Sc3P2Se in P-3m1
functional: r2SCAN
free-carrier plasma energy without interband screening: 3.68 eV
smallest eigenvalue of the unscreened plasma frequency tensor: 2.43 eV
lowest plasmon energy: 1.25 eV
onset of interband transitions: 0.42 eV
width of the transparent region above the plasmon frequency: 0.00 eV
solar absorptivity of the opaque material: 61 %

Ni3Pd3Ge2Si in P-62m
functional: r2SCAN
free-carrier plasma energy without interband screening: 3.89 eV
smallest eigenvalue of the unscreened plasma frequency tensor: 3.75 eV
lowest plasmon energy: 18.22 eV
LSPR quality factor −ε′/ε″ (λ = 633 nm): 0.02
solar absorptivity of the opaque material: 44 %
luminous transmittance of a 10 nm thick film: 24 %

Hf₅Ge₃N in P6₃/mcm
functional: r2SCAN
free-carrier plasma energy without interband screening: 2.81 eV
smallest eigenvalue of the unscreened plasma frequency tensor: 2.28 eV
lowest plasmon energy: 18.77 eV
solar absorptivity of the opaque material: 50 %
luminous transmittance of a 10 nm thick film: 25 %
spectral width of the indefinite-permittivity range: 0.00 eV

Ti₄CuGa₅ in P4/m
functional: r2SCAN
free-carrier plasma energy without interband screening: 3.07 eV
smallest eigenvalue of the unscreened plasma frequency tensor: 3.00 eV
lowest plasmon energy: 15.80 eV
solar absorptivity of the opaque material: 45 %
luminous transmittance of a 10 nm thick film: 24 %
spectral width of the indefinite-permittivity range: 0.00 eV

TaRh6Be5 in Immm
functional: r2SCAN
free-carrier plasma energy without interband screening: 4.41 eV
smallest eigenvalue of the unscreened plasma frequency tensor: 3.64 eV
lowest plasmon energy: 15.72 eV
solar absorptivity of the opaque material: 44 %
luminous transmittance of a 10 nm thick film: 25 %
spectral width of the indefinite-permittivity range: 0.00 eV

ScMgIn in P6̄2m
functional: r2SCAN
free-carrier plasma energy without interband screening: 1.76 eV
smallest eigenvalue of the unscreened plasma frequency tensor: 1.50 eV
lowest plasmon energy: 12.41 eV
LSPR quality factor −ε′/ε″ (λ = 633 nm): 0.29
solar absorptivity of the opaque material: 41 %
luminous transmittance of a 10 nm thick film: 24 %

Mn in I4/mmm
functional: r2SCAN
free-carrier plasma energy without interband screening: 5.94 eV
lowest plasmon energy: 6.32 eV
solar absorptivity of the opaque material: 47 %
luminous transmittance of a 10 nm thick film: 44 %
mean imaginary dielectric constant ε₂ due to interband transitions at wavelengths of 800 to 2500 nm: 4.7

Hf₃RuAl₃Ge₂ in P6̄2m
functional: r2SCAN
free-carrier plasma energy without interband screening: 3.09 eV
smallest eigenvalue of the unscreened plasma frequency tensor: 3.00 eV
lowest plasmon energy: 18.49 eV
solar absorptivity of the opaque material: 48 %
luminous transmittance of a 10 nm thick film: 21 %
spectral width of the indefinite-permittivity range: 0.00 eV

ZrNb₂Ge₂ in P4/mbm
functional: r2SCAN
free-carrier plasma energy without interband screening: 2.71 eV
smallest eigenvalue of the unscreened plasma frequency tensor: 2.55 eV
lowest plasmon energy: 19.12 eV
solar absorptivity of the opaque material: 44 %
luminous transmittance of a 10 nm thick film: 23 %
spectral width of the indefinite-permittivity range: 0.00 eV

AgAuZn in Cm
functional: r2SCAN
free-carrier plasma energy without interband screening: 8.61 eV
smallest eigenvalue of the unscreened plasma frequency tensor: 8.18 eV
LSPR quality factor −ε′/ε″ (λ = 633 nm): 2.8
solar absorptivity of the opaque material: 16 %
luminous transmittance of a 10 nm thick film: 41 %
spectral width of the indefinite-permittivity range: 0.00 eV

Ti₅Si₂Te₂ in Cmce
functional: r2SCAN
free-carrier plasma energy without interband screening: 1.23 eV
smallest eigenvalue of the unscreened plasma frequency tensor: 1.08 eV
lowest plasmon energy: 18.69 eV
LSPR quality factor −ε′/ε″ (λ = 633 nm): 0.02
solar absorptivity of the opaque material: 46 %
luminous transmittance of a 10 nm thick film: 33 %

Sr₃PdZn in P2₁/m
functional: r2SCAN
free-carrier plasma energy without interband screening: 3.16 eV
smallest eigenvalue of the unscreened plasma frequency tensor: 2.75 eV
lowest plasmon energy: 7.24 eV
LSPR quality factor −ε′/ε″ (λ = 633 nm): 0.52
solar absorptivity of the opaque material: 40 %
luminous transmittance of a 10 nm thick film: 46 %

Pd₂Cu₃Au in Cmmm
functional: r2SCAN
free-carrier plasma energy without interband screening: 6.01 eV
smallest eigenvalue of the unscreened plasma frequency tensor: 5.86 eV
LSPR quality factor −ε′/ε″ (λ = 633 nm): 0.57
solar absorptivity of the opaque material: 34 %
luminous transmittance of a 10 nm thick film: 27 %
spectral width of the indefinite-permittivity range: 0.00 eV

SrAgZnGe₂ in I4̄m2
functional: r2SCAN
free-carrier plasma energy without interband screening: 4.64 eV
smallest eigenvalue of the unscreened plasma frequency tensor: 4.32 eV
lowest plasmon energy: 13.41 eV
solar absorptivity of the opaque material: 49 %
luminous transmittance of a 10 nm thick film: 31 %
spectral width of the indefinite-permittivity range: 0.00 eV

CaLaNi₈B₂ in P6/mmm
functional: r2SCAN
free-carrier plasma energy without interband screening: 2.97 eV
smallest eigenvalue of the unscreened plasma frequency tensor: 2.13 eV
lowest plasmon energy: 9.26 eV
LSPR quality factor −ε′/ε″ (λ = 633 nm): 0.10
solar absorptivity of the opaque material: 39 %
luminous transmittance of a 10 nm thick film: 21 %

Mg3Pd2Al9 in Immm
functional: r2SCAN
free-carrier plasma energy without interband screening: 5.38 eV
smallest eigenvalue of the unscreened plasma frequency tensor: 4.74 eV
lowest plasmon energy: 14.77 eV
LSPR quality factor −ε′/ε″ (λ = 633 nm): 0.32
solar absorptivity of the opaque material: 30 %
luminous transmittance of a 10 nm thick film: 11 %

Ca₂PdSb₂ in C2/m
functional: r2SCAN+rVV10
free-carrier plasma energy without interband screening: 2.98 eV
smallest eigenvalue of the unscreened plasma frequency tensor: 2.01 eV
lowest plasmon energy: 13.13 eV
solar absorptivity of the opaque material: 56 %
luminous transmittance of a 10 nm thick film: 38 %
spectral width of the indefinite-permittivity range: 0.00 eV

Zn2InGa in Cmcm
functional: r2SCAN
free-carrier plasma energy without interband screening: 8.87 eV
smallest eigenvalue of the unscreened plasma frequency tensor: 7.64 eV
lowest plasmon energy: 12.08 eV
LSPR quality factor −ε′/ε″ (λ = 633 nm): 1.4
solar absorptivity of the opaque material: 14 %
luminous transmittance of a 10 nm thick film: 10 %

Zr₄NbRh₃ in P4/mmm
functional: r2SCAN
free-carrier plasma energy without interband screening: 4.27 eV
smallest eigenvalue of the unscreened plasma frequency tensor: 2.60 eV
lowest plasmon energy: 11.30 eV
LSPR quality factor −ε′/ε″ (λ = 633 nm): 0.33
solar absorptivity of the opaque material: 37 %
luminous transmittance of a 10 nm thick film: 26 %

Zr₂Zn₃ in P4/mbm
functional: r2SCAN
free-carrier plasma energy without interband screening: 1.99 eV
smallest eigenvalue of the unscreened plasma frequency tensor: 1.72 eV
lowest plasmon energy: 14.84 eV
LSPR quality factor −ε′/ε″ (λ = 633 nm): 0.08
solar absorptivity of the opaque material: 41 %
luminous transmittance of a 10 nm thick film: 20 %

La₂Ga₃Si in Fmmm
functional: r2SCAN
free-carrier plasma energy without interband screening: 3.45 eV
smallest eigenvalue of the unscreened plasma frequency tensor: 3.03 eV
lowest plasmon energy: 13.52 eV
LSPR quality factor −ε′/ε″ (λ = 633 nm): 0.22
solar absorptivity of the opaque material: 49 %
luminous transmittance of a 10 nm thick film: 31 %

Hf₂TaTe₆ in C2/m
functional: r2SCAN+rVV10
free-carrier plasma energy without interband screening: 3.06 eV
smallest eigenvalue of the unscreened plasma frequency tensor: 0.91 eV
lowest plasmon energy: 17.76 eV
solar absorptivity of the opaque material: 59 %
luminous transmittance of a 10 nm thick film: 64 %
spectral width of the indefinite-permittivity range: 0.33 eV

V₂Ni₉Pt in P4/mmm
functional: r2SCAN
free-carrier plasma energy without interband screening: 3.27 eV
smallest eigenvalue of the unscreened plasma frequency tensor: 1.77 eV
LSPR quality factor −ε′/ε″ (λ = 633 nm): 0.28
solar absorptivity of the opaque material: 29 %
luminous transmittance of a 10 nm thick film: 10 %
spectral width of the indefinite-permittivity range: 0.00 eV

Mg₃Ir₄Ga₄ in Immm
functional: r2SCAN
free-carrier plasma energy without interband screening: 4.12 eV
smallest eigenvalue of the unscreened plasma frequency tensor: 3.71 eV
lowest plasmon energy: 18.01 eV
solar absorptivity of the opaque material: 41 %
luminous transmittance of a 10 nm thick film: 23 %
spectral width of the indefinite-permittivity range: 0.00 eV